Calculated properties

compound; case; theory; remark; result
F-covered Ag(100) at a coverage of 9.0 F atoms/nm², starting from the clean surface; reaction HF(g) → F(surface) + 1/2 H2(g), 1.33 nm² cell; r2SCAN+rVV10; this method missed its lab check; mean reaction energy between zero coverage and this coverage -0.03 eV
isolated Mo adatom on Al(111) whose top layer contains Pt at a fraction of 1/4; -; RPBE; "the same calculation in r2SCAN+rVV10 missed its lab check on metal adatoms; a lower site may have been missed; the adatom is metastable, as it's lower once it enters or rearranges the surface; the added element's arrangement is assumed"; adsorption energy referenced to the isolated gas-phase atom (negative if bound) -2.632 eV
amorphous InZnO_x (In/Zn = 1/2); "Zn atom (bonded to 4 O; 3.24 Å from the defect) at an O vacancy holding one H (charge -1; as H on metal; the missing O was bonded to 4 Zn; nearest metals Zn at 1.7 Å, Zn at 1.8 Å, Zn at 2.3 Å, Zn at 3.2 Å and Zn at 3.4 Å)"; LAK on r2SCAN geometries; "such values missed their lab check; a learned potential made the glass; it may ionize in a larger cell; metals trap two of the electrons, and in HSE06 such forms are almost never as stable as charge +1; includes a lasting rearrangement of the glass"; ⁶⁷Zn quadrupolar coupling constant C_Q 6.4 MHz
amorphous In-Ga-Zn oxide (In:Ga:Zn = 2:3:1); O atom (neighbours Ga at 1.85 Å (which has 4 O), In at 2.09 Å (5 O), In at 2.14 Å (5 O)), defect-free, quenched sample 7, 1 eV broadening, energy scale calibrated to ZnO's measured peak; r2SCAN with a full core hole; "such values missed their lab check; a learned potential made the glass"; location of the 5th of 5 maxima in the O K-edge absorption cross-section 545.9 eV